First-principles data

## Cs2Se (space group P63/mmc)
PBE+D3(BJ) results
volume: 40.4 Å³ per atom